{"formula": "decomposition of surface-bound SiH₂ to surface-bound SiH and hydrogen adatom on Mo(110)", "xc": "rev-vdW-DF2", "Si-H bond length in the transition state (breaking bond) [Å]": 2.17, "ν_imag of the transition state (magnitude, slab frozen) [cm^-1]": 480, "total net Bader charge of the adsorbed species in the TS geometry [e]": -0.49, "zero-point energy correction to the forward activation energy [eV]": -0.05}
{"formula": "the reaction SiH4* + Cl* → SiH3* + HCl* on Si-terminated C49-TiSi2(021) (axes a < c < b)", "xc": "rev-vdW-DF2", "remark": "DFT didn't follow the whole path", "Si-H bond length in the transition state (breaking bond) [Å]": 2.18, "hydrogen-chlorine distance in the activated complex (bond being formed) [Å]": 1.64, "ν_imag of the transition state (magnitude, slab frozen) [cm^-1]": 762, "total net Bader charge of the adsorbed species in the TS geometry [e]": -0.52, "zero-point energy correction to the forward activation energy [eV]": -0.13}
{"formula": "dissociation of adsorbed SiH₂F into adsorbed SiHF and an adsorbed H atom on Ni-terminated δ-Ni₂Si(100) (axes b < a < c)", "xc": "rev-vdW-DF2", "Si-H bond length in the transition state (breaking bond) [Å]": 2.27, "ν_imag of the transition state (magnitude, slab frozen) [cm^-1]": 533, "total net Bader charge of the adsorbed species in the TS geometry [e]": 0.16, "zero-point energy correction to the forward activation energy [eV]": -0.07}
{"formula": "surface dissociation step SiHI* + * → SiI* + H* on Ni/Si-terminated NiSi(111)", "xc": "rev-vdW-DF2", "remark": "the saddle has no imaginary mode on a rigid slab", "Si-H bond length in the transition state (breaking bond) [Å]": 1.67, "total net Bader charge of the adsorbed species in the TS geometry [e]": -0.20, "zero-point energy correction to the forward activation energy [eV]": -0.06}